Calculated properties

Sr<sub>2</sub>BrI<sub>3</sub> (P3m1) | PBE+D3(BJ) | minimum optical phonon frequency ω<sub>min</sub> at the Γ point (imaginary modes negative) 19.76 cm^-1 | orientationally averaged electronic relative permittivity ε<sub>r</sub>,∞ 3.461 | orientationally averaged refractive index in the long-wavelength limit 1.860 | signed birefringence (n<sub>ε</sub> − n<sub>ω</sub>) -0.057
InGa3S4 (P3m1), +2% biaxial strain in the (0001) plane | r²SCAN+rVV10 | mean atomic volume 23.3 Å³ per atom
InGaS<sub>2</sub>, sheet | PBE+SOC (remark: doubtful) | E<sub>vac</sub> − E<sub>CBM</sub> 4.09 eV
IrMn (P4/mmm), +3% [110] uniaxial strain, lateral dimensions fixed | MACE-MPA-0 (machine-learned potential) | strain energy per atom 9.060 meV per atom | σ (uniaxial, tension positive) 6.879 GPa